1. hydroxylated α-cristobalite SiO₂(101) (single silanols, 4.9 OH/nm²), band of the O-H stretch of hydrogen-bonded OH bonded to Hf and Si (one mode per cell) at the reacting site after the step O-H* + HfI4 → O-HfI3* + HI, lateral cell size 1.6 nm²: PBEsol (remark: not checked against measurements; the product may have lower forms; rough, from few k-points) infrared intensity (per cell, summed over both in-plane directions) 910 km/mol
2. Si(100)-(2×1), with one H on each dimer atom, band of the C-H stretch of CH bonded to two C and Hf (8 modes per cell) at the reacting site after the step Si-H* + Hf(MeCp)2Me(OMe) → Si-Hf(MeCp)2(OMe)* + CH4, 1.2 nm² cell: PBEsol (remark: not checked against measurements; the product may have lower forms; rough, from few k-points) infrared intensity (per cell, summed over both in-plane directions) 22 km/mol
3. clean Ru(0001) surface, band of the rock of CH3 bonded to three Ru (the higher in wavenumber of 2 such; one mode per cell) at the reacting site after the step AlMe2(OiPr) → AlMe(OiPr)* + Me*, lateral cell size 1.0 nm²: r²SCAN+rVV10 (remark: not checked against measurements; the product may have lower forms) infrared intensity (per cell, field normal to the surface) 0.1 km/mol
4. amorphous InGaZnO₄ surface carrying 6.9 × 10¹⁴ OH/cm², band of the antisymmetric C-H stretch of CH2 bonded to C and O (3 modes per cell) at the reacting site after the step O-H* + Si(OEt)4 → O-Si(OEt)3* + EtOH, lateral cell size 1.2 nm²: PBEsol (remark: not checked against measurements; one small patch, and a learned potential made the glass; the product may have lower forms; rough, from few k-points) infrared intensity (per cell, summed over both in-plane directions) 31 km/mol